Simulation summary

Calculations on a van der Waals bilayer of MoSSe in AbA BcB registry with the Se sides of its two Se-Mo-S layers facing each other (under -4% biaxial strain, stacking listed bottom to top, anions in uppercase) with HSE06 on r²SCAN+rVV10 geometries (remark: not checked against measurements) yield a splitting of the top two valence bands at K of 27 meV and a mean electrostatic potential at the upper layer's atoms minus the lower's of -19.4 mV.